According to r²SCAN, Cu2BaF7 in #15 has a Ba RMS displacement per axis at 0 K of 0.039 Å, a Cu RMS displacement per axis at 0 K of 0.040 Å and a F RMS displacement per axis at 0 K of 0.064 Å.